Simulation summary

## an isolated pair of neutral Be and Lu atoms, lowest electronic state found
scalar-relativistic r²SCAN results
energy gap between the two lowest electronic configurations found at 0.2 Å: 0.85 eV
energy gap between the two lowest electronic configurations found at 0.25 Å: 0.49 eV
energy gap between the two lowest electronic configurations found at 0.3 Å: 0.06 eV
energy gap between the two lowest electronic configurations found at 0.4 Å: 0.27 eV
energy gap between the two lowest electronic configurations found at 0.45 Å: 0.56 eV
energy gap between the two lowest electronic configurations found at 0.5 Å: 0.82 eV